Simulation summary

At the HSE06@PBE level, orthorhombic As₂Ga₂InP (Imm2, #44) (biaxially strained by -3% in the (001) plane, cell otherwise fixed) shows a computed min. direct gap of 1.446 eV.
At the DFT (PBE) level, cubic B₃GaP₄ (P4̄3m, #215) shows a computed min. direct gap of 0.402 eV.